- vapor-phase conversion of HfHI3 and SiH4 into HfH2I2 and SiH3I by exchange of ligands: r2SCAN-D4//ωB97X-D3(BJ) (remark: not checked against measurements; the saddle lies below the separated products) ΔH‡(298 K) relative to separated reactants on the singlet surface 82.3 kJ mol⁻¹
- the gas-phase ligand exchange WH3(O)F + SiH4 → WH4(O) + SiH3F: r2SCAN-D4//ωB97X-D3(BJ) (ωB97X-V for some structures) (remark: not checked against measurements; the saddle lies below the separated products) ΔH‡(298 K) relative to separated reactants on the singlet surface 49.1 kJ mol⁻¹
- gas-phase silylation Ni(tmeda)Cl2 + SiH2Cl2 → Ni(SiHCl2)(tmeda)Cl + HCl, tmeda: tetramethylethylenediamine: r2SCAN-D4//ωB97X-D3(BJ) (remark: not checked against measurements; spin-contaminated) ΔH‡(298 K) relative to separated reactants on the singlet surface 80.8 kJ mol⁻¹
- the gas-phase protolysis Nb(N(CH3)2)5 + CH3CH(CH3)OH → Nb(CH3CH(CH3)O)(N(CH3)2)4 + HN(CH3)2: r2SCAN-D4//ωB97X-D3(BJ) (remark: the same calculation in ωB97M-V missed its lab check on activation energies) ΔH‡(298 K) relative to separated reactants on the singlet surface -22.8 kJ mol⁻¹
- the gas-phase reaction CoCp(CO)2 + Si(OH)(OSiH3)3 → Co(OH)(CO)2 + Si(OSiH3)3(cyclo[CHCHCHCHCH]), second reactant: a molecular model of a lone silanol; surface modeled: silica: ωB97M-V//ωB97X-D3(BJ) (remark: not checked against measurements; another of the model's groups binds in the highest saddle, which may lie too low) ΔH‡(298 K) relative to separated reactants on the singlet surface 250.0 kJ mol⁻¹
- bimolecular metathesis of gaseous SiH(CH3)2(N(CH3)2) and Al(CH3)3 to gaseous Si(CH3)3(N(CH3)2) and AlH(CH3)2: ωB97M-V//ωB97X-D3(BJ) (remark: not checked against measurements) ΔH‡(298 K) relative to separated reactants on the singlet surface 63.4 kJ mol⁻¹
- protolytic elimination of HCl from RuCl2(CO)3 + HI to form RuClI(CO)3 in the gas phase: PBE0-D3(BJ)//ωB97X-D3(BJ) (remark: the same calculation in ωB97M-V missed its lab check on activation energies; the saddle lies below the separated products) ΔH‡(298 K) relative to separated reactants on the singlet surface -72.8 kJ mol⁻¹
- gas-phase silylation reaction MoCl4 + Si2Cl6 → Mo(SiCl3)Cl3 + SiCl4: r2SCAN-D4//ωB97X-D3(BJ) (remark: not checked against measurements) transition-state enthalpy relative to the separated reactants at 298 K for the triplet pathway 170.6 kJ mol⁻¹